Computed values

At the HSE06 level, a neutral Nb_{Zr} center (site 1 of 2) in Zr3Nb2N5 (C2/m) (30 atoms per supercell, pure elements as reference) (remark: doubtful: it includes the strain energy of another functional's geometry) shows a formation enthalpy of 1.5 eV. At the r2SCAN level, a Sn_{Al} center in YPt2Al3 (P-3m1) (sublattice concentration 1/27) shows an electronic density of states near the Fermi level (within about 0.4 eV) of 0.347 states/eV per atom. At the HISS+SOC level, a (010) slab of ScPtGa (Pnma) (thickness t = 4.3 Å) shows a theoretical energy band gap of 0.0 eV. At the TASK level, a neutral F vacancy in KBrF4 (I4/mcm) (24-atom cell) shows a net spin magnetisation per cell of 1 Bohr magnetons and a maximum local spin moment of 0.443 Bohr magnetons. At the r2SCAN level, As substituting for Co in Co2AlSi2 (P-3m1) (5.56% As) shows an electronic density of states near the Fermi level (within about 0.4 eV) of 0.227 states/eV per atom. According to r²SCAN+D3(BJ), YScZr6Cu4 (I4mm) has an average volume per atom of 19 Å³/atom. According to PBEsol, a (110) slab of Heusler ZrNi2Sn (thickness t = 8.8 Å) has a surface energy per unit area of 1.7 J/m². According to r2SCAN, MgTaVO6 (Cm) (remark: doubtful) has an electron effective mass m* of 2.48 m_0. According to HSE06, a (110) slab of Tl2Pb2Se3 (C2/m) (thickness t = 8.2 Å) has an average nearest-neighbor distance of 2.826 angstrom, a distance between the top and bottom atomic planes of the slab of 6.790 angstrom and a shortest interatomic distance d_min of 2.719 angstrom. According to r2SCAN, the (10-11) surface of CdPbO3 (R-3) (9.3 Å film) has a theoretical minimum direct band gap of 0.645 eV. According to r²SCAN+D3(BJ), a 2D form of TaMnTe2 (P2_1/c) (layer count 1) (remark: doubtful) has an electronic density of states near the Fermi level (within about 0.2 eV) of 0.321 states/eV per atom, a DOS spin polarization near EF of -2.46 % and a maximum local spin moment of 3.394 Bohr magnetons. According to LDA, the (101) surface of Ag2CdI4 (I-42m) (11.3 Å film) has a theoretical energy band gap of 2.1 eV.